DFT results

crystal & space group & theory & lifetime of electrons at 2 eV by G0W0 [fs] & inelastic mean free path of electrons at 2 eV by G0W0 [nm] & inelastic mean free path of electrons at 5 eV by G0W0 [nm] & lifetime of holes at 2 eV by G0W0 [fs] & inelastic mean free path of holes at 2 eV by G0W0 [nm] \\
\hline
tetragonal Na$_2$Ba$_2$In intermetallic & I4/mmm, No. 139 & G₀W₀@r2SCAN & 3.13 & 1.1 & 0.4 & 1.7 & 0.6 \\